Calculated properties

- hydrogen outdiffusion at silicon-terminated tetragonal MoSi2(112), 1.2 H atoms/nm², from the lowest-energy site at a depth of 2.15–4.3 Å to the lowest-energy site within 2.15 Å below the surface: RPBE on rescaled rev-vdW-DF2 geometries (remark: not checked against measurements) overall activation energy (no ZPE) 0.07 eV
- the gas-phase ligand exchange WF6 + SiH2Cl2 → WHF5 + SiHCl2F: CCSD(T)//ωB97X-D3(BJ) (remark: not checked against measurements; its basis overbinds saddles with such heavy atoms, so the barrier is probably too low) activation enthalpy ΔH‡ at 298 K for the singlet pathway from isolated reactants 101.1 kJ mol⁻¹
- the gas-phase ligand exchange SiHCl3 + SiH3N(CH3)2 → SiCl3N(CH3)2 + SiH4: transition-state theory with Eckart tunneling on ωB97M-V//ωB97X-D3(BJ) (remark: not checked against measurements; part of the path wasn't followed, so the barrier may be higher) base-10 logarithm of the high-pressure-limit probability of reaction per collision at 100 °C -18.1, base-10 logarithm of the high-pressure-limit probability of reaction per collision at 200 °C -15.7, base-10 logarithm of the high-pressure-limit probability of reaction per collision at 300 °C -14.1, base-10 logarithm of the high-pressure-limit probability of reaction per collision at 400 °C -13.0
- Pb replacing Cu at the Σ5 [001](210) symmetrical tilt boundary of fcc Cu, one Pb per 0.14 nm² of grain boundary, 0 K tensile test along the boundary normal without Poisson contraction, 30-site bicrystal, smallest width 3.6 Å, boundary separation 12 Å, strain referenced to the pristine bicrystal length, tensile positive: DFT (r2SCAN) normal stress σ at a strain of 0% -14.0 GPa, normal stress σ at a strain of 3% -7.1 GPa, normal stress σ at a strain of 6% -1.4 GPa, normal stress σ at a strain of 9% 3.2 GPa, normal stress σ at a strain of 12% 6.1 GPa, normal stress σ at a strain of 15% 7.7 GPa
- second transition state in the aqueous cleavage of the Ge-Cl bond of Ge(OH)3-Cl by HF with H3O⁺, 3 further explicit waters, etchant at 1 mol/L, its parts already together, associative path; at this point: Ge-Cl breaks: ωB97M-V/SMD//B3LYP-D4 Ge–Cl(leaving group) Wiberg bond index 0.10, charge of the central Ge in Knizia's intrinsic atomic orbital scheme 1.84 e, partial charge on the leaving chlorine from intrinsic atomic orbital analysis -0.75 e
- the aqueous reaction HF + GeHF2(SiH3) → GeHF3 + SiH4, undissociated molecules at 1 mol/L in pure water, no explicit solvent: ωB97M-V/SMD//B3LYP-D4 (remark: checked against only a few measurements; the continuum hydrates HF too weakly) reaction Gibbs energy ΔrG at 25 °C -46.9 kJ mol⁻¹, ΔrE (electronic) -39.6 kJ mol⁻¹
- AlN, antisite aluminum on the nitrogen sublattice (Al_N), charge 0, spin 1, about C3v symmetry, nucleus: Al with 3 N at 1.90 Å and 1 Al at 2.29 Å, 2.29 Å from the atom with the most spin: PBEsol on HSE06 geometries (remark: the isotropic part lacks core polarization) ²⁷Al Fermi contact coupling A_iso -15.9 MHz, axial part b of the aluminum-27 hyperfine interaction (A∥ = A_iso + 2b) -0.59 MHz
- t-phase Hf0.5Zr0.5O2 (P42/nmc) with 18.8% Gd (cation-site basis) and 4.69% compensating O vacancies (O-site basis), fully relaxed Hf13Zr13Gd6O61 supercell, one special quasi-random structure: hybrid DFT (HSE06) (remark: not checked against measurements; the tetragonal cell is distorted, and is tetragonal only on average; nearer to cubic than to tetragonal) direction-averaged optical permittivity 4.43
- ZnInGaO4 (R3m, #160), tantalum substitutional on indium (Ta_In), ordered approximant, net defect charge +2 e, 1×10²⁶ defects/m³, e-ph scattering omitted: HSE06 (partly with r²SCAN force constants) + T-matrix and Boltzmann transport (remark: the same calculation in r2SCAN missed its lab check on dopants that give free carriers; the defect's scattering is probably a little low; the real, disordered material conducts heat much less well) κL (⊥ c, 300 K) 22.0 W/(m·K), lattice contribution to the thermal conductivity in the c direction at 300 K 16.8 W/(m·K)
- gas-phase dissociative ionization e⁻ + TiCl3(NHMe) → TiCl2(NHMe)⁺ + Cl + 2 e⁻: CCSD(T)//ωB97X-D3(BJ) (remark: not checked against measurements; some of this molecule's thresholds have a large triples correction) thermochemical threshold at 0 K 11.91 eV
- an isolated pair of neutral Zn and Kr atoms, lowest electronic state found, head-on collision, by centre-of-mass energy: scalar-relativistic CCSD(T) (remark: not checked against measurements) minimum approach distance at an energy of 1 eV 2.447 Å, minimum approach distance at an energy of 3 eV 2.034 Å, minimum approach distance at an energy of 10 eV 1.644 Å, minimum approach distance at an energy of 30 eV 1.342 Å, minimum approach distance at an energy of 100 eV 1.041 Å, minimum approach distance at an energy of 300 eV 0.811 Å
- reaction Al(CH3CH(CH3)O)(CH3)2* → Al(CH3CH(CH3)O)(CH3)* + CH3* on Al-terminated γ-TiAl(110): rev-vdW-DF2 TS Al···C distance (bond cleavage) 2.52 Å, magnitude of the imaginary frequency at the transition state in the rigid-slab approximation 31 1/cm, Bader charge on the adsorbate in the transition state (net) -1.13 e, zero-point energy contribution to the forward activation barrier -0.01 eV
- Ga-substituted polar orthorhombic Hf0.5Zr0.5O2 with Ga on 6.25% of cation sites and 1.56% of the O sites vacant to compensate it, cell and ions relaxed to zero stress, single Hf15Zr15Ga2O63 SQS cell, single-domain state, 1 along the long axis, 3 along P measured from the fluorite phase: DFT (PBEsol) (remark: not checked against measurements) stiffness tensor element c44 70 GPa, stiffness tensor element c55 65 GPa, stiffness tensor element c66 102 GPa
- gas-phase reaction Rh(dmap)3 + H2 → RhH(dmap)2 + Hdmap, dmap: 1-dimethylamino-2-propoxo: ωB97M(2)//PBE0-D3(BJ) (remark: not checked against measurements; oxidative addition wasn't searched) ΔH‡ (298 K), one step, relative to separated reactants 80.2 kJ mol⁻¹
- a-In–Ga–Zn–O with cation ratio In:Ga:Zn = 2:2:1, In atom (bonded to 6 O; 2.63 Å from the defect) at interstitial H (charge +1; as a hydroxyl; nearest metals Ga at 2.3 Å, Ga at 2.3 Å, Zn at 2.4 Å, Zn at 2.5 Å and In at 2.6 Å): LAK on r²SCAN geometries (remark: such values missed their lab check, which had only other elements; a learned potential made the glass; includes a lasting rearrangement of the glass) ¹¹⁵In quadrupolar coupling constant C_Q 341 MHz
- I in place of one Si atom 6.1 Å below the Si-terminated CoSi2(111) surface: rev-vdW-DF2 I height above the topmost atoms of the clean surface -5.91 Å, displacement Δr of I from its nominal lattice site 0.18 Å, minimum I–Co interatomic distance 2.41 Å, minimum I–Si interatomic distance 2.82 Å, QTAIM charge of I -0.03 e, maximum atomic displacement d_max in the host 0.29 Å